{"formula": "tetragonal Sr3Fe2O5I2", "sg": "I4/mmm, tetragonal", "xc": "PBE+D3(BJ)", "volume [Å³ per atom]": 18.1}
{"formula": "orthorhombic Ta3As5", "sg": "Pmmm, orthorhombic", "xc": "GGA-PBEsol", "volume [Å³ per atom]": 16.9}
{"formula": "PdAs2O6", "sg": "P-31m", "xc": "GGA-PBE", "volume [Å³ per atom]": 11.0}
{"formula": "tetragonal ordered Ba0.5Sr0.5HfO3", "sg": "P4/mmm, tetragonal", "xc": "GGA-PBEsol", "volume [Å³ per atom]": 14.0}